Computed values

The band of the C-C stretch of CH bonded to two C and Hf (mixed with the skeletal bend at HfH bonded to five C, N and O; the lower in wavenumber of 2 such; one mode per cell) at the reacting site after the step O-Hf(C5H5)(NMe2)2* → O-HfH(C5H5)(NMe2)* + MeN=CH2 (earlier: HfCp(NMe2)3 binds at O-H and loses NMe2 as HNMe2) on α-cristobalite SiO<sub>2</sub>(101) surface with 4.9 single silanol groups per nm² (1.6 nm² surface cell) was studied in PBEsol (remark: not checked against measurements; the product may have lower forms; rough, from few k-points), where its infrared intensity per cell, sum of the two in-plane polarizations equals 0.1 km/mol.